DFT results

- rhombohedral Zr2GaP (R-3m): PET-MAD-S 1.6 (machine-learned potential) C44 91.41 GPa, isotropic Poisson ratio (VRH) 0.339, polycrystalline longitudinal elastic wave velocity v_l 5.266 km/s, transverse acoustic velocity v_T in polycrystalline form 2.596 km/s, Θ_D (elastic) 322.3 K